Calculations on the (101) surface of LiCuZrTe3 (Pnma) with DFT-r2SCAN yield an E_vac − EF of 4.60 eV.

With r2SCAN+rVV10, we obtain for the (1 0 2) surface plane of intermetallic BaAg (Pnma) an E_vac − EF of 2.55 eV.

Calculations on the (1 0 -1) surface plane of Ti6C3O2 (C2/m) with DFT-r2SCAN yield an E_vac − EF of 3.17 eV.

With DFT-PBEsol, we obtain for the (2 1 1) surface plane of ruthenium germanide Ru3Ge7 (Im-3m) an E_vac − EF of 4.54 eV.

With DFT-r2SCAN, we obtain for the (110) surface of RuGe2 (C2/m) an E_vac − EF of 4.69 eV.

Calculations on the (0001) surface of Pt3ZnB (R-3m) with DFT-r2SCAN yield an E_vac − EF of 5.18 eV.

Calculations on the (1 1 0) surface plane of intermetallic Ba3ZnAl4 (Pmmn) with DFT-r2SCAN yield an E_vac − EF of 2.22 eV.

With DFT-r2SCAN, we obtain for the (1 1 0) surface plane of Heusler Co2VSi an E_vac − EF of 4.65 eV.

With DFT-r2SCAN, we obtain for the (1 1 0) surface plane of intermetallic Y4MgIr (F-43m) an E_vac − EF of 3.26 eV.

With DFT-r2SCAN, we obtain for the (0 0 1) surface plane of Dy2CO (I41/amd) an E_vac − EF of 2.69 eV.

With DFT-r2SCAN, we obtain for the (2 1 1) surface plane of intermetallic SrAg2Au4 (I4/mmm) an E_vac − EF of 4.02 eV.

With r2SCAN+rVV10, we obtain for the (30-31) surface plane of CaCu5-type SrCu5 an E_vac − EF of 3.50 eV.

Calculations on the (10-11) surface plane of magnesium aluminum silicide MgAl2Si2 (P-3m1) with DFT-r2SCAN yield an E_vac − EF of 3.86 eV.

With r2SCAN+rVV10, we obtain for the (101) surface of PdGe2 (Pnnm) an E_vac − EF of 4.70 eV.

With DFT-r2SCAN, we obtain for the (1 1 0) surface plane of intermetallic Ti5Nb3 (P4/mmm) an E_vac − EF of 4.34 eV.

Calculations on the (1 0 3) surface plane of intermetallic MnFeAl (P4/nmm) with DFT-r2SCAN yield an E_vac − EF of 4.64 eV.

Calculations on the (110) surface of Sc5Ge2 (C2/c) with DFT-r2SCAN yield an E_vac − EF of 3.04 eV.

With DFT-r2SCAN, we obtain for the (10-1) surface of Ti3W (P21/m) an E_vac − EF of 3.63 eV.

With DFT-r2SCAN, we obtain for the (013) surface of TaGa2 (Pnma) an E_vac − EF of 4.52 eV.

With DFT-r2SCAN, we obtain for the (1 1 0) surface plane of nickel rhodium silicide Ni3RhSi4 (P21/m) (no spin) an E_vac − EF of 4.68 eV.

With DFT-r2SCAN, we obtain for the (1 1 1) surface plane of intermetallic Ba6Sr2Ni (Fm-3m) an E_vac − EF of 2.40 eV.

With DFT-r2SCAN, we obtain for the (3 0 1) surface plane of intermetallic Fe5Al4 (I4/mmm) an E_vac − EF of 4.62 eV.

Calculations on the (0 0 1) surface plane of vanadium telluride V3Te2 (I4/mmm) with r2SCAN+rVV10 yield an E_vac − EF of 4.04 eV.

With DFT-r2SCAN, we obtain for the (3 1 1) surface plane of iridium aluminum boride Ir6Al2B (Fm-3m) an E_vac − EF of 5.13 eV.